Calculated properties

r2SCAN+D3 gives Fe2As in P4/nmm, tetragonal (remark: in its own antiferromagnetic order) a magnetic moment of 0.00 μB/atom.

revPBE gives FeB-type LaSi a magnetic moment of 0.00 μB/atom.